Q: What does PBE0-D3(BJ)//ωB97X-D3(BJ) give for the gas-phase diatomic PtO dissociating to Pt + O (remark: not checked against measurements; includes a large, rough spin-orbit shift; a ground state's spin is unsure)?
A: The D_0 is 3.92 eV.

Q: What does r2SCAN+rVV10 give for the band of the skeletal bend at Hf bonded to F and six O (mixed with the W-O stretch of O bonded to three Hf and W; the highest in wavenumber of 4 such; one mode per cell) at the reacting site after the step O-H* + WF6 → O-WF5* + HF on hydroxylated monoclinic HfO2(-111) with terminal and bridging OH densities of 2.3 and 2.3 nm⁻² respectively (cell area 1.3 nm²) (remark: not checked against measurements; the product may have lower forms)?
A: The IR intensity per cell with the field normal to the surface is 110 km/mol.